Computed values

Within G0W0@r2SCAN, ZrSc₃N₄ (space group Pm-3m) is found to have a hot-electron lifetime at 2 eV (G0W0) of 6.9 fs, a single-shot GW inelastic MFP of excited electrons at 2 eV of 5.6 nm and a single-shot GW inelastic MFP of excited electrons at 5 eV of 1.4 nm.